Computed values

Formula & System & Functional & Remark & Quadrupole coupling C_Q of ¹⁷O [MHz] & Field-gradient asymmetry η \\
\hline
reduced-density amorphous InGaZnO4 (ρ = 5.24 g cm⁻³) & O atom (neighbours Ga at 1.87 Å (which has 4 O), In at 2.06 Å (4 O), Zn at 2.14 Å (4 O); 2.46 Å from the defect) at an O vacancy (charge +2; the missing O was bonded to 2 Ga and 1 Zn; nearest metals Zn at 1.7 Å, Ga at 2.6 Å, Ga at 2.8 Å, Ga at 3.6 Å and Ga at 3.7 Å) & HSE06 on r2SCAN geometries & such values missed their lab check; a learned potential made the glass; includes a lasting rearrangement of the glass & 7.33 & 0.31 \\